First-principles data

Formula & Space group & Case & Theory & Remark & Conduction band minimum below the vacuum level [eV] \\
\hline
RhPCl2 & P3m1 & two-dimensional (2D) nanosheet, 3 layers thick & r²SCAN+rVV10 & doubtful & 6.87 \\
CaNbO4 (110) & P-1 & t_film = 11.2 Å & HSE06 & - & 2.45 \\
BaScTe3 (110) & C2/m & t_film = 11.0 Å & WC & - & 2.74 \\
Y2BiSbO8 (010) & Cmmm & t_film = 7.2 Å & r²SCAN+rVV10 & - & 6.27 \\
MgHg2ZnS4 (11-20) & R3m & t_film = 6.0 Å & HSE06 & - & 3.79 \\
NbO2I & - & Br_{I} in a sheet, Br doping level: 25% & r2SCAN & doubtful & 5.03 \\
Ge2SeTe (11-20) & R3m & t_film = 6.1 Å & HSE06 & - & 4.14 \\
CsK2Br3 (010) & Immm & t_film = 10.3 Å & PBEsol+D3(BJ) & - & 1.60 \\
Pt2AgTe3 (0001) & P-3m1 & t_film = 5.2 Å & r²SCAN+SOC & - & 4.19 \\
Mg2TaN3 & - & (100) film, about 10 Å thick ({11-20} on the underlying hexagonal axes), with Zn for the outermost Mg & r2SCAN & - & 3.15 \\
Rb2RhCo2S4 & Fmmm & (110) surface, 9.8 Å film & PBEsol & - & 3.50 \\
WMoS3Se & C2/m & sheet, 3 layers & SCAN+rVV10 & doubtful & 4.05 \\
Cd2HgSeTe2 (010) & Cmc2_1 & t_film = 7.8 Å & PBEsol+D3 & - & 4.12 \\
Si (100) & P2_1/m & H-terminated 14.2 Å slab & HISS & - & 3.78 \\
Cs3Rb2CuSb2 & R-3m & (10-10) surface, 9.0 Å film & r2SCAN & - & 1.62 \\
BaNb2O6 & Pbam & (100) surface, 12.1 Å film & PBEsol & - & 3.65 \\
LiMgH3 (11-20) & R-3 & t_film = 9.9 Å & r2SCAN & - & 1.74 \\
full-Heusler Ba2AuSb (110) & - & t_film = 8.6 Å & HSE06 & - & 2.54 \\
WMo2S6 & - & Cr substituting for W in a sheet, 1 in 4 & r2SCAN & - & 4.65 \\
KBaHgSb (110) & F-43m & t_film = 5.8 Å & HSE06 & - & 1.88 \\
β-TaNO & P21/c & (100) surface, 4.9 Å film & HSEsol & - & 5.35 \\
Cs2Y2S3Te & P3m1 & (11-20) surface, 6.2 Å film & PBEsol & - & 2.28 \\
Ti2SnO6 (10-11) & P-31m & t_film = 12.4 Å & optPBE-vdW & - & 5.12 \\
CaSnO3 & R-3 & (10-11) surface, 9.1 Å film & r²SCAN+rVV10+SOC & - & 2.46 \\